First-principles data

Q: What does r²SCAN+U give for trigonal DyFe3B4O12 (P3121, No. 152)?
A: The E_form is -2.5 eV per atom.

Task: estimate the r²SCAN+rVV10 result for rhombohedral Bi2PbTe2Se2 (R-3m, No. 166).
Answer: E_form -0.4 eV per atom

Task: estimate the r2SCAN result for hexagonal AlFeTb3S7 (P63, No. 173).
Answer: E_form -1.9 eV per atom

Q: What does r²SCAN+U give for monoclinic MnFrHP3O10 (C2, No. 5)?
A: The E_form is -2.3 eV per atom.

Q: What does r2SCAN give for orthorhombic Cu2AsSeS2 (Cmc21, No. 36)?
A: The E_form is -0.2 eV per atom.

Q: What does r2SCAN give for cubic NbAlBa2O6 (Fm-3m, No. 225)?
A: The E_form is -3.2 eV per atom.

Task: estimate the r²SCAN+rVV10 result for triclinic C20H10F10 (P-1, No. 2).
Answer: E_form -0.5 eV per atom

Task: estimate the r2SCAN result for tetragonal In8Rh4Ca (I4/mmm, No. 139).
Answer: E_form -0.5 eV per atom